Simulation summary

Crystal	Space group	Method	Calculated band gap [eV]
rhombohedral AuAg3	R-3m, #166	revPBE+D3(BJ)	0.00